Computed values

compound; symmetry; method; result
BiCuSnS4; Imma, #74; r2SCAN meta-GGA; "electric field gradient V_zz at Bi -6.97 ×10²¹ V/m²; Bi-site field-gradient asymmetry parameter 0.57; magnitude of the Bi quadrupole coupling constant 71.2 MHz; frequency of the uppermost Bi NQR line 11.5 MHz; electric field gradient V_zz at Cu 1.88 ×10²¹ V/m²; Cu-site field-gradient asymmetry parameter 0.44"
C12H8Ag2N4; C2/c, #15; r2SCAN+rVV10; "electron occupation of the 1s subshell per hydrogen atom 0.7; centre of gravity of the occupied H 1s states with respect to the top of the valence band -7.01 eV"